| Formula | Case | Theory | Remark | Result |
|---|---|---|---|---|
| bare wurtzite ZnO(10-10) | ordered monolayer of the phosphonic acid C11H25O3P (R-PO(OH)2 → RPO3H* + H*, R = undecyl, H* on a surface anion) | optB88-vdW on rev-vdW-DF2 geometries | not checked against measurements; a small difference, which magnifies errors; at one density or more, protons moved, so the layer isn't quite the equation's product | reaction energy ΔE$_{r}$ per molecule inserted into the monolayer (from 2.39 to 2.98 molecules/nm², negative if downhill) -4.5 eV |
| β-Ga$_{2}$O$_{3}$, clean (010) surface | ordered monolayer of the thiol C10H5F17S (R-SH → RS* + H*, R = 1H,1H,2H,2H-perfluorodecyl, H* on a surface anion) | rev-vdW-DF2 | not checked against measurements; the uncoated surface has a lower, rebuilt form; a small difference, which magnifies errors | reaction energy ΔE$_{r}$ per molecule inserted into the monolayer (from 1.46 to 2.91 molecules/nm², negative if downhill) -2.5 eV |